DFT results

bare Pd(111) surface, ordered monolayer of the phosphonic acid C4H11O3P (R-PO(OH)2 → RPO3H* + ½ H2, R = butyl), 5.09 molecules per nm², 1 per cell by rev-vdW-DF2 (remark: this kind of calculation missed its lab check; r2SCAN+rVV10's magnetism here may be an artefact; such changes were mostly too negative) => overlayer-induced change in work function ΔW -1.71 eV
bare α-Al2O3(1-102), ordered monolayer of the phosphonic acid C18H39O3P (R-PO(OH)2 → RPO3H* + H*, R = octadecyl, H* on a surface anion), 2.74 molecules per nm², 2 per cell by rev-vdW-DF2 (remark: this kind of calculation missed its lab check; such changes were mostly too negative; protons moved, so the layer isn't quite the equation's product) => change in work function after coating, taken as the vacuum-level step with band bending neglected -0.32 eV
bare Ir(111) surface, ordered monolayer of the phosphonic acid C11H26NO3P (R-PO(OH)2 → RPO3H* + ½ H2, R = 11-aminoundecyl), 3.93 molecules per nm², 1 per cell by optB88-vdW on rev-vdW-DF2 geometries (remark: this kind of calculation missed its lab check; such changes were mostly too negative; noisy by about 0.05 eV) => overlayer-induced change in work function ΔW -3.01 eV
bare Ti(0001) surface, ordered monolayer of the thiol C18H38S (R-SH → RS* + ½ H2, R = octadecyl), 3.85 molecules per nm², 2 per cell by BEEF-vdW on rev-vdW-DF2 geometries (remark: this kind of calculation missed its lab check; r2SCAN+rVV10's magnetism here may be an artefact; such changes were mostly too negative; without spin, though the layer may be magnetic) => overlayer-induced change in work function ΔW -1.64 eV